crystal	symmetry	theory	incompressibility [GPa]
Na2Be(CO3)2	P-1	r2SCAN+rVV10	29
NaHSe (sodium hydrogen selenide)	Ama2	r2SCAN meta-GGA	15
ordered Ba$_{0.5}$Ca$_{0.5}$Mg$_{2}$P$_{2}$	P-3m1	r2SCAN meta-GGA	58
barium silver phosphide BaAgP	P6$_{3}$/mmc	r2SCAN meta-GGA	56